Computed values

With DFT-PBEsol, we obtain for MgPd₆In (space group #123) a compression modulus of 162 GPa.
With PET-MAD-S 1.6 (machine-learned potential), we obtain for CdHfN₂ (space group #141) a compression modulus of 185 GPa.